Calculated properties

RbKO [P-62m]; r²SCAN+rVV10; density: 3.77 g/cm³; energy relative to the most stable decomposition products: 16 meV atom⁻¹; E_coh: 2.69 eV/atom
SbOCl3 [I-43m, No. 217]; r²SCAN+D4; cell volume per atom: 23 Å³ per atom